Computed values

| Formula | Space group | Functional | Frequency of the lowest Γ-point optical mode (negative values denote imaginary frequencies) [cm-1] |
|---|---|---|---|
| CsPb$_2$F$_5$ | I4/mmm, no. 139 | SevenNet-l3i5 (machine-learned potential) | 42.20 |
| RhNi$_3$Si$_2$ | Pmc2$_1$, no. 26 | PBEsol | 111.8 |